DFT results

DD-RSH-CAM run on Na2ZnO2 (space group P21/c), neutral sodium vacancy (site 1 of 2), 40-atom cell (remark: doubtful) finished: calculated largest gap near E_F = 2.462 eV
PBEsol+D3 run on In7P6As (space group C2), neutral indium vacancy (site 1 of 4), 28-atom cell finished: calculated largest gap near E_F = 0.474 eV, calculated highest occupied to lowest unoccupied eigenvalue gap = 0.000 eV